PET-OMat-S (machine-learned potential) run on CrYGe3 (space group P63/mmc) finished: lowest optical phonon frequency at Γ (imaginary shown as negative) = 34.31 cm-1
EAM (force field) run on titanium monoaluminide (space group P-6m2) finished: lowest optical phonon frequency at Γ (imaginary shown as negative) = 183.3 cm-1
SevenNet-l3i5 (machine-learned potential) run on GeZrN2 (space group R-3m) finished: lowest optical phonon frequency at Γ (imaginary shown as negative) = -156.2 cm-1
MACE-MPA-0 (machine-learned potential) run on NiPdGeSi (space group Pm) finished: lowest optical phonon frequency at Γ (imaginary shown as negative) = 98.30 cm-1
PBEsol run on GeZrO4 (space group P4/mmm) finished: lowest optical phonon frequency at Γ (imaginary shown as negative) = -606.5 cm-1
PET-OMat-S (machine-learned potential) run on Mg2SSe (space group R-3m), ε_biax = -2.4% in the (11-20) plane finished: lowest optical phonon frequency at Γ (imaginary shown as negative) = 131.6 cm-1
r2SCAN run on Cu2Th (space group P6/mmm) finished: lowest optical phonon frequency at Γ (imaginary shown as negative) = 119.3 cm-1
PBEsol run on cubic perovskite strontium hafnium oxide finished: lowest optical phonon frequency at Γ (imaginary shown as negative) = -33.17 cm-1, orientationally averaged electronic relative permittivity εr,∞ = 4.431, orientationally averaged refractive index in the long-wavelength limit = 2.105, birefringence (ne − no) = 0.000
optB88-vdW run on antiperovskite InLa3N, under biaxial strain of -3% in the (001) plane, other dimensions fixed finished: lowest optical phonon frequency at Γ (imaginary shown as negative) = 80.61 cm-1
PBEsol run on AgLiCl2 (space group R-3m), -1.6% strain applied along the [1-100] axis finished: lowest optical phonon frequency at Γ (imaginary shown as negative) = 78.29 cm-1
PW91 run on delafossite copper indium oxide, ε_biax = +2.25% in the (11-20) plane finished: lowest optical phonon frequency at Γ (imaginary shown as negative) = 119.2 cm-1
PET-OMAD-S (machine-learned potential) run on Ga6AsSb5 (space group Cm) finished: lowest optical phonon frequency at Γ (imaginary shown as negative) = 40.40 cm-1
PBEsol run on NbKH3 (space group Pm-3m), under biaxial strain of +2% in the (111) plane, other dimensions fixed finished: lowest optical phonon frequency at Γ (imaginary shown as negative) = 169.8 cm-1
MACE-MPA-0 (machine-learned potential) run on Ga2Fe3Mo3 (space group R-3m) finished: lowest optical phonon frequency at Γ (imaginary shown as negative) = 86.83 cm-1
PBEsol run on Y2ScGaN4 (space group P2/m) finished: lowest optical phonon frequency at Γ (imaginary shown as negative) = -75.09 cm-1
PBEsol run on 2H-carborundum (space group P63mc), ε_biax = -0.75% in the (0001) plane finished: lowest optical phonon frequency at Γ (imaginary shown as negative) = 251.6 cm-1